Calculated properties

At the HSE06 level, a Ni_Mg center in schafarzikite-type MgO₄Sb₂ shows a (+/0) thermodynamic transition level above the valence band edge of 0.18 eV and a (+/0) thermodynamic transition level below the conduction band edge of 3.24 eV.
According to DD-RSH-CAM, a Hᵢ center in ordered Sc₀.₁₂₅Ga₀.₈₇₅N (space group Cm) has a (+/-) thermodynamic transition level above the valence band edge of 3.43 eV and a (+/-) thermodynamic transition level below the conduction band edge of 0.33 eV.
At the r2SCAN+rVV10 with HSE06 band edges level, Ga vacancy in GaPoBr (space group P21/c) shows a (3+/+) thermodynamic transition level above the valence band edge of 0.05 eV, a (3+/+) thermodynamic transition level below the conduction band edge of 2.14 eV, a (+/0) thermodynamic transition level above the valence band edge of 0.85 eV, a (+/0) thermodynamic transition level below the conduction band edge of 1.35 eV, a (0/-) thermodynamic transition level above the valence band edge of 1.07 eV and a (0/-) thermodynamic transition level below the conduction band edge of 1.12 eV.
At the r2SCAN with HSE06 band edges level, F on O's site in Mg2Te2O7 (space group Cm) (site 4b at 0.39 0.19 0.68) shows a (+/-) thermodynamic transition level above the valence band edge of 2.34 eV and a (+/-) thermodynamic transition level below the conduction band edge of 2.15 eV.
According to HSE06, Al on Cu's site in CuHg2AlSe4 (space group I-4) (remark: further charges may be stable) has a (2+/+) thermodynamic transition level above the valence band edge of 0.86 eV, a (2+/+) thermodynamic transition level below the conduction band edge of 0.01 eV, a (+/0) thermodynamic transition level above the valence band edge of 0.87 eV and a (+/0) thermodynamic transition level below the conduction band edge of 0.00 eV.
At the r2SCAN with HSE06 band edges level, Sb on S's site in zinc-blende ZnS (space group F-43m) shows a (2+/+) thermodynamic transition level above the valence band edge of 0.28 eV, a (2+/+) thermodynamic transition level below the conduction band edge of 3.09 eV, a (0/-) thermodynamic transition level above the valence band edge of 1.64 eV and a (0/-) thermodynamic transition level below the conduction band edge of 1.73 eV.
At the r2SCAN+rVV10 with HSE06 band edges level, a v_Cl center in Cl₃I₂Ta (space group P1̄) (2i site at (0.27, 0.0, 0.25)) (remark: further charges may be stable) shows a (+/0) thermodynamic transition level above the valence band edge of 1.64 eV and a (+/0) thermodynamic transition level below the conduction band edge of 0.80 eV.
According to DD-RSH-CAM, S vacancy in HfS2 (space group R-3m) (site 6c at 0 0 0.21) has a (2+/+) thermodynamic transition level above the valence band edge of 1.56 eV and a (2+/+) thermodynamic transition level below the conduction band edge of 0.50 eV.